Computed values

We ran r²SCAN+rVV10//rev-vdW-DF2 on the transfer of one N(CH$_{3}$)$_{2}$ group from adsorbed Ta(N(CH$_{3}$)$_{2}$)3 to the Si-terminated TaSi$_{2}$(10-12) surface to leave adsorbed Ta(N(CH$_{3}$)$_{2}$)2 (remark: this method puts whole depositions too far uphill) and found that its ΔE$_{rxn}$ (species adsorbed separately) is -0.39 eV.
When the surface reaction CH$_{3}$CHCHC_ads → CH$_{2}$CHCHC_ads + H_ads on single-crystal Ir(111) is calculated with RPBE//rev-vdW-DF2 (remark: not checked against measurements), the ΔE$_{rxn}$ (species adsorbed separately) is -0.03 eV.
When CH$_{2}$CCH(ads) → CH$_{2}$C(ads) + CH(ads) on Co(0001) is calculated with RPBE//rev-vdW-DF2 (remark: not checked against measurements), the ΔE$_{rxn}$ (species adsorbed separately) is 0.36 eV.
When the reaction MoBr* + H* → Mo* + HBr* on Mo(321) is calculated with optB88-vdW//rev-vdW-DF2 (remark: this method puts whole depositions too far uphill), the ΔE$_{rxn}$ (species adsorbed separately) is 2.73 eV.
When the reaction Ti(N(CH3)2)2(C2H5)Cl* + H* → Ti(N(CH3)2)2Cl* + C2H6* on Al-terminated Al3Ti(110) is calculated with rev-vdW-DF2 (remark: this method puts whole depositions too far uphill), the ΔE$_{rxn}$ (species adsorbed separately) is -0.73 eV.
When the reaction O-H* + HfCp(NMe2)3 → O-Hf(C5H5)(NMe2)2* + HNMe2 (HfCp(NMe2)3 = (cyclopentadienyl)tris(dimethylamido)hafnium) at a full inhibitor layer of CF3COOH (bound by CF3COOH + OH* → C2O2F3* + H2O; 4.2 per nm²) on amorphous HfO$_{2}$ surface bearing 6.7 OH groups per nm² (supercell area of 1.19 nm²) is calculated with ωB97M-V//r²SCAN+rVV10 (remark: not checked against measurements; a surface atom is drawn up, over an unknown barrier; one patch of a glass that a learned potential made), the reaction energy with the products still adsorbed, referenced to the separated reactants is -0.62 eV and the reaction energy including product desorption, relative to the separated reactants is 0.04 eV.
We ran rev-vdW-DF2 on the bond-breaking step that turns adsorbed Ti(NH$_{3}$)Br$_{2}$ into adsorbed Ti(NH$_{3}$)Br plus bromine adatom on N/Ti-terminated TiN(100) (remark: this method puts whole depositions too far uphill) and found that its ΔE$_{rxn}$ (species adsorbed separately) is 1.03 eV.
When the reaction HfCp2Cl2 → Hf(C5H5)2Cl* + Cl* (HfCp2Cl2 = dichlorobis(cyclopentadienyl)hafnium) at a full inhibitor layer of acetylacetone (enol) (bound by Hacac → C5H7O2* + ½ H2; 2.5 per nm²) on Ru(0001) (clean surface) (supercell area of 1.57 nm²) is calculated with optB88-vdW//r²SCAN+rVV10 (remark: not checked against measurements; other bonds change too; the inhibitors move aside, over an unknown barrier), the reaction energy with the products still adsorbed, referenced to the separated reactants is -0.82 eV.
We ran optB88-vdW//r²SCAN+rVV10 on the reaction MoOCl4 → MoOCl3* + Cl* at a full inhibitor layer of butylphosphonic acid (bound by BuPO3H2 → PC4H10O3* + ½ H2; 5.4 per nm²) on W(110) (clean surface) (supercell area of 1.48 nm²) (remark: not checked against measurements; includes a rearrangement of the surface; the inhibitors move aside, over an unknown barrier) and found that its reaction energy with the products still adsorbed, referenced to the separated reactants is -1.17 eV.
When the etch step (*Si)2GeF2 + F2(g) → (*Si)GeF3 + *SiF (F2 breaking the Ge-Si back bond; once the site has reacted with 1 F2; Ge in place of the reacting Si atom) on Si(100)-(2×1):F with one F on each dimer atom (cell area 1.18 nm²) is calculated with rev-vdW-DF2//r²SCAN+rVV10 (remark: not checked against measurements; a ligand bridges two atoms, which the equation doesn't show; other bonds change too), the ΔE$_{rxn}$ (separated reactants → product) is -5.60 eV.
When the surface reaction CH$_{2}$CCCHCHCHCO_ads → CH$_{2}$CCCHCHCHC_ads + O_ads on single-crystal Rh(211) is calculated with r²SCAN+rVV10//rev-vdW-DF2 (remark: not checked against measurements; the slab's lower magnetic state isn't used), the ΔE$_{rxn}$ (species adsorbed separately) is -0.53 eV.
We ran RPBE//r²SCAN+rVV10 on the reaction CH3* + H* → CH2* + H2(g) (elimination from an adsorbed fragment; the group's H leaves with the other site's H) at two bonded surface atoms (Ga-CH3 and N-H) on otherwise clean GaN(10-10) surface (surface supercell of 1.32 nm²) (remark: not checked against measurements) and found that its reaction energy to separated products at the most favorable site found is 2.43 eV.